Computed values

VPtSi [Pnma] / r2SCAN meta-GGA / largest local moment: 1.94 μ_B / saturation magnetisation μ_0M_s: 0.00 T / energy advantage of parallel spin alignment over the best alternative arrangement: -196 meV per magnetic atom
Mg2VB6 [R-3m] / DFT (PBE) / largest local moment: 1.14 μ_B / saturation magnetisation μ_0M_s: 0.00 T / absolute DOS spin polarization at EF: 0.0 % / energy advantage of parallel spin alignment over the best alternative arrangement: -10 meV per magnetic atom
Sc2V3Si4 [P21/c] / r2SCAN meta-GGA / largest local moment: 0.57 μ_B / saturation magnetisation μ_0M_s: 0.00 T / absolute DOS spin polarization at EF: 0.0 %
Ti2MnI6 [P-3m1] / r2SCAN+U+rVV10 / largest local moment: 4.63 μ_B / saturation magnetisation μ_0M_s: 0.00 T / energy advantage of parallel spin alignment over the best alternative arrangement: -6 meV per magnetic atom